| Crystal | Symmetry | Method | Result |
|---|---|---|---|
| Cs3Mo2Br9 | P6_3/mmc, No. 194 | r²SCAN+U+rVV10 | distance to the convex hull 0.0 meV/atom; D_calc 4.63 g/cm3 |
| MnSO3·3H2O | P2_12_12_1, No. 19 | r²SCAN+U+rVV10 | absolute value of the nuclear quadrupole coupling constant of sulfur 35.2 MHz; position of the highest-frequency peak in the sulfur NQR spectrum 17.6 MHz |